Computed values

According to HSE06 with spin-orbit coupling, cubic ordered Mg0.25Zn0.75Po (P-43m, No. 215) has a narrowing of HSE06's band gap by spin-orbit coupling of 0.80 eV.
According to HSE06 with spin-orbit coupling, SrCdGe (Pnma) has a narrowing of HSE06's band gap by spin-orbit coupling of 0.00 eV.
According to HSE06 with spin-orbit coupling, orthorhombic La2BiO2 (lanthanum bismuth oxide) (Cmme, No. 67) has a narrowing of HSE06's band gap by spin-orbit coupling of 0.00 eV.